crystal & space group & case & theory & nearest-neighbour Pt–P distance, charge state +2 [Å] & nearest-neighbour Pt–P distance, charge state +1 [Å] & nearest-neighbour Pt–P distance, charge state 0 [Å] \\
\hline
Al3InP4 & P-43m, cubic & Pt at an interstitial site, atomically ordered alloy & r2SCAN & 2.15 & 2.22 & 2.31 \\